Calculated properties

Cs2AlGaC4O12 (P-1), +2% uniaxial strain along [100] by PET-OMat-S (machine-learned potential) => E_strained − E_unstrained 1.940 meV/atom, σ_uniaxial (tensile > 0) 2.252 GPa
IrBaGeO6 (P312, #149), (0001) plane strained biaxially by +2%, remaining dimensions unchanged by r2SCAN meta-GGA => mean nearest-neighbour distance 2.020 angstrom, minimum distance from Ba to its nearest neighbors 2.723 angstrom, longest Ba–neighbour distance in the first coordination sphere 2.723 angstrom
MoMnNi2 (I4/mmm) by OFR2 (remark: doubtful) => magnetic moment 0.53 Bohr magnetons per atom
ordered TiCl1.5Br1.5 (Amm2, #38), biaxially strained by +1.5% in the (010) plane by r2SCAN+D3(BJ) => onset energy of strong light absorption (abs. coeff. 10/μm) 1.226 eV, R at 589 nm 12.30 %, 589 nm refractive index 2.047, extinction coefficient at 589 nm 0.230, 193 nm refractive index 1.568, extinction coefficient at 193 nm 1.033